Computed values

Q: What does RPBE give for Sr2Au6Ga3 (space group R-3c, rhombohedral) (remark: +0.15 eV on another face)?
A: The E_ads(H) − E_ads(CO) (RPBE) is 0.42 eV.